First-principles data

Compound  Space group  Case  Theory  Remark  Surface energy [J/m2]  experiment
orthorhombic dinickel silicide  -  (100)-oriented surface, 7.4 Å film  PET-OMat-S (machine-learned potential)  -  1.83  -
fcc calcium  Fm-3m  (110)-oriented surface, 9.6 Å film  GGA-PBE  doubtful: it includes the strain energy of another functional's geometry  0.55  -
wurtzite lithium chloride  -  (11-20)-oriented surface, 5.9 Å film  PBE+D3(BJ)  doubtful: it includes the strain energy of another functional's geometry  0.34  -
rutile ZnF2  P42/mnm  (001) surface, 7.9 Å film  PW91  doubtful: it includes the strain energy of another functional's geometry  0.65  -
ScBN2  C2/m  (110)-oriented surface, 7.8 Å film  GGA-PBE  -  0.05  -
CoNiGeSi  Pmn21  (010) surface, 5.3 Å film  GGA-PBE  doubtful: it includes the strain energy of another functional's geometry  1.90  -
FeCu4Al5  C2/m  (010)-oriented surface, 8.0 Å film  EAM (force field)  -  1.15  -
In2Al3P5  Imm2  (100) surface, 6.0 Å film  GGA-PBE  doubtful: it includes the strain energy of another functional's geometry  0.81  -
B2 iron rhodium  -  (110)-oriented surface, 6.3 Å film  PET-OMat-S (machine-learned potential)  -  1.94  -
fcc gold  -  (110)-oriented surface, 4.3 Å film  PET-OMat-S (machine-learned potential)  -  0.92  Au (fcc, Fm-3m): mean surface energy 1.4 J/m²
Al5N2P2As  R3m  (11-20)-oriented surface, 7.1 Å film  GGA-PBEsol  -  0.43  -
YSc2N3  P-3m1  (10-10)-oriented surface, 5.6 Å film  PET-OMat-S (machine-learned potential)  -  2.65  -